Calculated properties

cubic ScNiSb(110) covered by cubic Xe(110) | r2SCAN+rVV10 | work per unit area to separate the interface into two free surfaces 0.294 J/m^2 | minimum interfacial distance 3.15 angstrom | interface dipole potential -1.17 eV
Fe7Al [I4/mmm] | r2SCAN | net spin moment 2.20 μB per atom
interface of Al0.3125In0.6875As with In0.375Al0.625As0.75Sb0.25, pseudomorphic on Al0.3125In0.6875As(001) | HSE06+SOC | conduction band offset of In0.375Al0.625As0.75Sb0.25 with respect to Al0.3125In0.6875As 0.464 eV | valence band offset of Al0.3125In0.6875As with respect to In0.375Al0.625As0.75Sb0.25 -0.155 eV | computed bandgap of Al0.3125In0.6875As 0.980 eV | computed bandgap of In₀.₃₇₅Al₀.₆₂₅As₀.₇₅Sb₀.₂₅ 1.29 eV
rock-salt MgO(100) covered by tetragonal FePd(001) | r2SCAN+rVV10 (remark: this method failed a lab check: work of separation) | work per unit area to separate the interface into two free surfaces 0.926 J/m^2
orthorhombic K₂PtS₂(011) contacted by fcc Cu(100), lattice match 2 | r2SCAN+rVV10 with HSE06 band edges (remark: this method failed a lab check: a barrier's change between two metals on one substrate) | Schottky barrier height for electrons 0.612 eV | Schottky barrier height for holes 1.79 eV
monoclinic LaNbO₄(110) covered by rhombohedral TiNb₃O₆(112̄0), lattice match 2 | r2SCAN+rVV10 | work per unit area to separate the interface into two free surfaces 0.723 J/m^2 | minimum interfacial distance 2.03 angstrom | interface dipole potential 0.888 eV
anti-Ruddlesden–Popper Ca₄Bi₂O(001) grown on InSe(0001) (P6̄m2) | r2SCAN+rVV10 with HSE06 band edges | valence band offset of Ca₄Bi₂O with respect to InSe 1.50 eV | conduction band offset of Ca₄Bi₂O with respect to InSe 1.32 eV
cubic TaN(100) covered by hexagonal MgB₂(101̄1) | r2SCAN+rVV10 | work per unit area to separate the interface into two free surfaces 2.30 J/m^2 | minimum interfacial distance 2.24 angstrom | work function of MgB₂ minus that of TaN 0.510 eV